Calculated properties

Calculations on the point defect Se_Si in diamond cubic Si (charge +1, spin 1/2, about Td symmetry, nucleus: Si with 4 Si at 2.35 to 2.36 Å, 3.71 Å from the atom with the most spin, mean of 12 alike) with HSE06 (remark: the isotropic part lacks core polarization) yield an isotropic HFCC of ²⁹Si of -9.34 MHz and an anisotropic ²⁹Si hyperfine constant b (A∥ = a + 2b) of -0.56 MHz.
With r²SCAN on HSE06 geometries, we obtain for the point defect Fe_i in 4H-SiC (4H polytype, charge +1, spin 3/2, about C3v symmetry, nucleus: Si with 4 C at 1.86 to 1.88 Å, 3.93 Å from the atom with the most spin, mean of 3 alike) (remark: the isotropic part lacks core polarization) an isotropic HFCC of ²⁹Si of -12.5 MHz and an anisotropic ²⁹Si hyperfine constant b (A∥ = a + 2b) of -1.37 MHz.